Simulation summary

mBJ gives tetragonal AlP [P4$_{2}$/mnm] a calculated band gap of 2.57 eV. In the lab, AlP (F-43m) shows a band gap of 2.45 eV (300 K, indirect).

MS-B86bl gives InAl2P2As [Cm] (on the lattice of InAl2P2Sb) a calculated band gap of 1.63 eV.